First-principles data

We ran r²SCAN on Ti3C2N [Immm] and found that its signed spin polarisation of the current (majority +, minority −) is 0.00 %, its smallest principal plasma frequency is 4.96 eV, its maximum plasma frequency over all directions is 5.66 eV, its ρλ product is 12.0 10⁻¹⁶ Ω m², its best-axis resistivity scaling figure of merit ρ0 × λ is 10.6 10⁻¹⁶ Ω m² and its ρλ figure of merit along the least favorable axis is 13.1 10⁻¹⁶ Ω m².